Computed values

Task: estimate the HSE06 hybrid DFT result for AgBaCuGeSn (Imm2).
Answer: calculated band gap 0.00 eV